When monoclinic ordered Ga0.5Al0.5Sb (space group Cm, No. 8) (+1.12% shear, axes [100] and [010]) is calculated with PBE, the density of states within about 0.2 eV of the Fermi level is 0.398 states/eV per atom, the mean Fermi velocity is 9.210 10⁵ m/s, the energy relative to the unstrained cell is 0.420 meV/atom and the shear stress is 0.466 GPa.
When h-BN-type magnesia ([0001] axis strained uniaxially by +2.25%) is calculated with HSE06@PBE, the computed band gap is 4.75 eV. Experimentally, unstrained MgO (rock-salt, Fm-3m) has a band gap of 7.8 eV (approximate).